monoclinic intermetallic Sc4ZnPt7 in C2, dopants on mutually distant sites by PET-MAD-S 1.6 (machine-learned potential) -> E_int of the pair (< 0 for attraction) -0.163 eV